Computed values

| crystal | symmetry | theory | volume per atom [Å³ per atom] |
|---|---|---|---|
| ordered Hf₀.₅Ti₀.₅C | Pmmn, no. 59 | r²SCAN+SOC | 11.3 |